Within r2SCAN, germanium at the Σ5 (210)[001] symmetric tilt grain boundary in fcc iridium (replacing Ir at the most compressed boundary site, coverage of one solute atom per 0.83 nm²) (remark: this method missed its lab check) is found to have a segregation energy relative to a substitutional site in bulk Ir (negative = favorable segregation) of -0.09 eV.